DFT results

Compound, Space group, Method, Formation energy from the elements [eV/atom]
TiW₃, "R3̄m, no. 166", DFT-r2SCAN, 0.0